{"formula": "bare β-Si3N4 (0001) surface", "case": "surface N atom (bonded to 2 Si, and to Hf of the adsorbate; 0.3 Å below the adsorbate-free surface's top heavy atom; one of 3 alike) beside intact adsorbed HfCl4, θ = 0.67 nm⁻²", "xc": "PBEsol ΔSCF on r2SCAN+rVV10 geometries", "remark": "its lab check passed, but had no case like this; the surface is metastable, as it has a lower form; partly dissociated, with a bond stretched by over 18%", "BE(N 1s) relative to E_vac of the surface prior to adsorption (single-line experimental calibration) [eV]": 402.54, "ΔEB(N 1s) relative to the substrate line [eV]": -0.27}
{"formula": "α-cristobalite SiO2(101) with 4.9 single silanols per nm²", "case": "N atom (in C6H18N3O3Sn; bonded to 2 C and Sn; accepting an H bond from O; one of 3 alike) of the adsorbed product of the step O-Sn(NMe2)3* + O3 → O-Sn(NMe2)2(NMeCH2-OOOH)* (earlier: Sn(NMe2)4 binds at O-H and loses NMe2 as HNMe2), coverage 0.61 per nm²", "xc": "r2SCAN ΔSCF on r2SCAN+rVV10 geometries", "remark": "its lab check passed, but had no case like this; the product may have lower forms", "BE(N 1s) relative to E_vac of the surface prior to adsorption (single-line experimental calibration) [eV]": 404.54}